the reaction SiH2I2* → SiHI2* + H* on Si/Ti-terminated C54-TiSi2(131) (axes a < b < c) / harmonic transition-state theory on RPBE//rev-vdW-DF2 (remark: it probably has a faster way to split) / log10 of the backward rate constant in s⁻¹ (300 °C, per site at unit coverages): 5.7 / log10 of the reaction probability per collision from the gas (300 °C): 0.0
indium gallium oxide (amorphous, 1 In per 5 Ga), O atom (bonded to 3 Ga; 2.83 Å from the defect) at interstitial H (charge -1; as a hydroxyl; nearest metals Ga at 2.2 Å, Ga at 2.3 Å, In at 2.7 Å, Ga at 3.3 Å and Ga at 3.6 Å) / r2SCAN (remark: not checked against measurements; a learned potential made the glass; the structure isn't a minimum in HSE06; it may ionize in a larger cell; metals trap two of the electrons, and in HSE06 such forms are almost never as stable as charge +1; without the cell's charged background, about 0.2 eV higher per unit of positive charge; with the core hole its sign may differ) / initial-state O 1s binding-energy shift (relative to its element's mean in the defect-free film): -0.02 eV / initial-state O 1s binding-energy shift (relative to the same atom without the defect): -0.19 eV
M-phase (P21/c) Hf₀.₅Zr₀.₅O₂ (110) film with 8 layers of metal ions and vacuum on both sides, Hf/Zr alternating plane by plane, coverage of 1 added O (as peroxide) per 38 Å² on each face / r2SCAN+rVV10 (remark: not checked against measurements) / surface energy (mean of both faces, relative to the crystal and free O2 at 0 K): 1.8 J/m2 / energy relative to the bulk monoclinic (P21/c) phase and free O2 at 0 K: 546.7 meV per cation / energy of the crystal that it was cut from relative to the bulk monoclinic (P21/c) phase: 0.4 meV per cation / energy change from the bare film (per O added as a peroxide, taking up O2, negative if favorable): 0.069 eV / magnitude of the difference between its faces' vacuum levels: 0.09 eV / change in ionisation energy from the bare film (from the bulk band edge, mean of both faces): 0.46 eV
non-crystalline In–Ga–Zn oxide with [In]:[Ga]:[Zn] = 5:1:3, Zn atom (bonded to 4 O; 2.54 Å from the defect) at interstitial H (charge -1; as a hydroxyl; nearest metals Zn at 2.5 Å, Zn at 2.8 Å, In at 2.8 Å, In at 2.8 Å and Zn at 2.8 Å) / HSE06 on r2SCAN geometries (remark: such values missed their lab check; a learned potential made the glass; it may ionize in a larger cell; metals trap two of the electrons, and in HSE06 such forms are almost never as stable as charge +1; includes a lasting rearrangement of the glass) / quadrupole coupling C_Q of ⁶⁷Zn: 26.8 MHz
gas-phase silylation MoHCp(CO)3 + SiH4 → MoH(SiH3)(CO)3 + CpH / transition-state theory with Eckart tunneling on r2SCAN-D4//ωB97X-D3(BJ) (remark: not checked against measurements; a lower saddle may exist) / log10 of the rate constant in cm³ molecule⁻¹ s⁻¹ (100 °C, high-pressure limit): -42.1 / log10 of the rate constant in cm³ molecule⁻¹ s⁻¹ (200 °C, high-pressure limit): -35.6 / log10 of the rate constant in cm³ molecule⁻¹ s⁻¹ (300 °C, high-pressure limit): -31.6 / log10 of the rate constant in cm³ molecule⁻¹ s⁻¹ (400 °C, high-pressure limit): -28.7
gallium(III) nitride (GaN), Sc–Be complex (Sc_Ga–Be_Ga), charge 0, Cs symmetry, local vibrational mode: the 3rd highest of 5, in a phonon gap / r2SCAN (remark: its lab check passed, but had no case like this) / harmonic wavenumber: 459 cm-1
magnesia (MgO), vacancy–F complex (v_Mg–F_O), charge 0, spin 1/2, about C4v symmetry, nucleus: Mg with 6 O at 2.04 to 2.15 Å, 2.15 Å from the atom with the most spin, mean of 4 alike / DD-PBE0 on HSE06 geometries (remark: HSE06, which gave the structure, may spread the hole too far; the isotropic part lacks core polarization) / isotropic ²⁵Mg hyperfine coupling a: 2.03 MHz / axial ²⁵Mg hyperfine coupling b (A∥ = a + 2b): -0.25 MHz
In substituting for Ti in amorphous Ru₅₀Ti₅₀, sample mean, one value per site / r2SCAN (remark: not checked against measurements; a learned potential made the glass; only 1 site gave a value) / substitution energy (against bulk In and bulk Ti): 1.00 eV
surface reaction cyclo[CH(CH₂CH₃)CH₂CH₂CH₂CH₂](ads) → cyclo[C(CH₂CH₃)CH₂CH₂CH₂CH₂](ads) + H(ads) on Rh(100) / harmonic transition-state theory on RPBE//rev-vdW-DF2 (remark: the reactant is unbound in this method, so this means little) / log10 of the forward rate constant in s⁻¹ (200 °C): 2.4 / log10 of the forward rate constant in s⁻¹ (300 °C): 4.2 / log10 of the forward rate constant in s⁻¹ (400 °C): 5.4
Ru(Me-amd)2(CO)2 adsorbed on Al-terminated RuAl(100), Me-amd: N,N'-dimethylacetamidinate / optB88-vdW//rev-vdW-DF2 (remark: the same calculation in rev-vdW-DF2 missed its lab check on binding energies) / harmonic free energy of adsorption at 10 Pa (400 °C): 0.04 eV
β-Si3N4(0001) with 6.0 NH2 and 6.0 NH per nm², V atom (in C6H14O3V; bonded to 3 O, and to N of the surface) of the adsorbed product of the step N-H* + VO(OiPr)3 → N-VO(OiPr)2* + iPrOH, coverage 0.67 per nm² / HSE06 ΔSCF on r2SCAN+rVV10 geometries (remark: its lab check passed, but had no case like this; its calibration, in a metal, may not carry over; the product may have lower forms; less sure, as electrons probably drifted into a level that the hole pulls down; less sure for a transition metal in a compound) / core-level V 2p3/2 binding energy (from the vacuum level of the adsorbate-free surface, calibrated to one measured line): 520.59 eV
4H-silicon carbide in No. 186, vacancy–F complex (v_C–F_C), hk configuration on the C sublattice, M = 1 μB (q = +2) and 0 μB (q = +1), metastable geometry in the +2 charge state / HSE06 (remark: it has rearranged away from the named sites; such values missed their lab check) / emission width at 0 K (electron capture at charge +2): 0.36 eV